First-principles data

Q: What does PET-OMat-S+D3(BJ) (machine-learned potential) give for GaBNP [P-6m2, No. 187] (+1% (0001) biaxial strain)?
A: The lowest optical phonon frequency at Γ (imaginary shown as negative) is -58.88 cm-1.

Q: What does LDA give for Mg3SiTe [Pmmm, No. 47]?
A: The lowest optical phonon frequency at Γ (imaginary shown as negative) is -151.9 cm-1.

Q: What does PET-OMat-S+D3(BJ) (machine-learned potential) give for InBAl2P4 [Pm]?
A: The lowest optical phonon frequency at Γ (imaginary shown as negative) is 80.97 cm-1.

Task: estimate the MACE-MPA-0 (machine-learned potential) result for CdInGaS4 [P222].
Answer: lowest optical phonon frequency at Γ (imaginary shown as negative) 53.69 cm-1

Task: estimate the PBEsol+D4 result for tetragonal SrC2 [I4/mmm, No. 139] (-3% uniaxial deformation along [110]).
Answer: lowest optical phonon frequency at Γ (imaginary shown as negative) 187.0 cm-1

Q: What does PBEsol give for HfGe2SiO8 [Cmm2, No. 35]?
A: The lowest optical phonon frequency at Γ (imaginary shown as negative) is 75.98 cm-1.

Q: What does PBE give for Cd2SSe [P3m1, No. 156] (-3% (0001) biaxial strain)?
A: The lowest optical phonon frequency at Γ (imaginary shown as negative) is 33.66 cm-1.

Q: What does PBE give for CuPt-ordered In2PAs (-0.5% uniaxial deformation along [0001])?
A: The lowest optical phonon frequency at Γ (imaginary shown as negative) is 47.12 cm-1.

Q: What does rigid-ion Morse (force field) give for TiSiO4 [Cmmm, No. 65]?
A: The lowest optical phonon frequency at Γ (imaginary shown as negative) is 38.01 cm-1.

Task: estimate the PET-OMat-S (machine-learned potential) result for MoNiSi2 [P2_1, No. 4].
Answer: lowest optical phonon frequency at Γ (imaginary shown as negative) 122.9 cm-1

Task: estimate the PBE result for AlBN2 [Cm, No. 8] (-1% (001) biaxial strain).
Answer: lowest optical phonon frequency at Γ (imaginary shown as negative) 134.6 cm-1, mean electronic dielectric constant ε∞ 5.129 and zero-frequency electronic refractive index (directional average) 2.265

Task: estimate the EAM (force field) result for Fe8Co5Ni3 [P2/m, No. 10] (remark: doubtful: it relaxed to a cell whose proportions differ from the given one's by over 8%).
Answer: lowest optical phonon frequency at Γ (imaginary shown as negative) 70.52 cm-1

Q: What does r²SCAN give for LiSbSe2 [Cm, No. 8]?
A: The lowest optical phonon frequency at Γ (imaginary shown as negative) is 25.32 cm-1.

Task: estimate the PBEsol result for Ba2ZnMoO6 [Fm-3m, No. 225].
Answer: lowest optical phonon frequency at Γ (imaginary shown as negative) 105.5 cm-1, mean electronic dielectric constant ε∞ 5.403, zero-frequency electronic refractive index (directional average) 2.324 and refractive index difference ne − no 0.000

Q: What does PBEsol give for SnCdSSe [R3m]?
A: The lowest optical phonon frequency at Γ (imaginary shown as negative) is 70.28 cm-1.

Q: What does r²SCAN give for LaIrGe3 [I4mm] (at 2 GPa)?
A: The lowest optical phonon frequency at Γ (imaginary shown as negative) is 95.89 cm-1.

Q: What does PW91 give for beta-MoSi2 (+3.6% (0001) biaxial strain)?
A: The lowest optical phonon frequency at Γ (imaginary shown as negative) is 181.2 cm-1.

Q: What does PET-OMat-S (machine-learned potential) give for WC-type MoC?
A: The lowest optical phonon frequency at Γ (imaginary shown as negative) is 545.4 cm-1.

Task: estimate the GFN1-xTB (tight binding) result for hcp Cu (-1% (0001) biaxial strain).
Answer: lowest optical phonon frequency at Γ (imaginary shown as negative) 61.93 cm-1

Q: What does r²SCAN+rVV10 give for CuSe [P4/nmm, No. 129]?
A: The lowest optical phonon frequency at Γ (imaginary shown as negative) is 111.5 cm-1.

Task: estimate the SevenNet-0 (machine-learned potential) result for a two-dimensional crystal of SnMoTe4.
Answer: lowest optical phonon frequency at Γ (imaginary shown as negative) 28.46 cm-1

Task: estimate the PBE result for hcp Sc [P63/mmc].
Answer: lowest optical phonon frequency at Γ (imaginary shown as negative) 132.9 cm-1

Task: estimate the CHGNet 0.3.0 (machine-learned potential) result for cubic perovskite PbTiO3.
Answer: lowest optical phonon frequency at Γ (imaginary shown as negative) -225.7 cm-1

Q: What does r²SCAN give for 2H-SiGe?
A: The lowest optical phonon frequency at Γ (imaginary shown as negative) is 78.97 cm-1.